First-principles data

1. Zr2N [I41/amd], face: (1 0 0): DFT (r2SCAN) surface energy γ of the (100) face with its energetically favored termination 1.80 J m-2, WF of the (100) termination with the lowest surface energy 3.08 eV
2. Ta2W2O11 [C2/m], face: (1 0 0): r²SCAN+rVV10 surface energy γ of the (100) face with its energetically favored termination 0.63 J m-2
3. Ba4Sb6O19 [I23, No. 197], face: (1 0 0): DFT (r2SCAN) surface energy γ of the (100) face with its energetically favored termination 0.73 J m-2
4. Sm5NiBi2 [Pbam], face: (1 0 0): DFT (r2SCAN) surface energy γ of the (100) face with its energetically favored termination 0.80 J m-2, WF of the (100) termination with the lowest surface energy 2.83 eV